Calculated properties

[DFT-PBEsol] bismuth sulfide (Bi2S3), isolated sheet (remark: doubtful: a label or description may not fit the structure that was computed): average Bi-site bond length (first coordination sphere) = 2.771 Å